Simulation summary

compound & case & functional & remark & H$_{rel}$ (298 K, separated reactants as zero) [kJ mol⁻¹] \\
\hline
the product complex of the gas-phase ligand exchange W(CH3)6 + BH3 → WH(CH3)5 + BH2CH3 & singlet & ωB97M-V//ωB97X-D3(BJ) & not checked against measurements & -148.5 \\
the reactant complex of the gas-phase protolysis Hf(NH2)3Cl + NH3 → Hf(NH2)4 + HCl & singlet & ωB97M-V//ωB97X-D3(BJ) & not checked against measurements & -68.0 \\
product complex of the gas-phase ligand exchange Ru(acac)2(CO)2 + Al(CH3)2Cl → Ru(acac)Cl(CO)2 + Al(acac)(CH3)2 & singlet; acac: acetylacetonate & PW6B95-D3(BJ)//ωB97X-D3(BJ) & not checked against measurements & -116.4 \\
the reactant complex of the gas-phase protolysis Al(CH3)3 + CH3SH → Al(CH3S)(CH3)2 + CH4 & singlet & r2SCAN-D4//ωB97X-D3(BJ) & not checked against measurements & -60.1 \\
MoCl$_5$···SiHCl reactant complex on the gas-phase insertion pathway to Mo(SiHCl$_2$)Cl$_4$ & multiplicity: doublet & r2SCAN-D4//ωB97X-D3(BJ) & not checked against measurements & -133.5 \\
the product complex of the gas-phase protolysis NbCp(CO)4 + HCOOH → Nb(HCOO)(CO)4 + CpH & singlet & PW6B95-D3(BJ)//ωB97X-D3(BJ) & not checked against measurements & 92.5 \\
the reactant complex of the gas-phase ligand exchange YCl3 + SiH2Cl2 → YHCl2 + SiHCl3 & singlet & PBE0-D3(BJ)//ωB97X-D3(BJ) & not checked against measurements & -60.8 \\
pre-reactive complex of H with V(N(CH$_3$)$_2$)4 ahead of the gas-phase abstraction to V(CH$_3$NCH$_2$)(N(CH$_3$)$_2$)3 + H$_2$ & triplet spin state & ωB97M-V//ωB97X-D3(BJ) & not checked against measurements & 1.1 \\
the reactant complex of the gas-phase oxidative addition Ru(dmbd)(CO)2 + PH3 → RuH(dmbd)(PH2)(CO)2 & singlet; dmbd: 2,3-dimethylbutadiene & ωB97M-V//ωB97X-D3(BJ) & not checked against measurements & -154.9 \\
an intermediate of the gas-phase insertion RuCl2(CO)3 + SiF2 → Ru(SiClF2)Cl(CO)3 & singlet, with both the old and the new bonds & PBE0-D3(BJ)//ωB97X-D3(BJ) & not checked against measurements & -229.8 \\
the product complex of the gas-phase ligand exchange WOF4 + Ga(CH3)3 → WO(CH3)F3 + Ga(CH3)2F & singlet & r2SCAN-D4//ωB97X-D3(BJ) (ωB97X-V for some structures) & not checked against measurements & -88.5 \\
product complex for the gas-phase ligand-exchange reaction InF$_3$ + SiH$_2$I$_2$ → InF$_2$I + SiH$_2$FI & multiplicity = 1 & r2SCAN-D4//ωB97X-D3(BJ) & not checked against measurements & -199.6 \\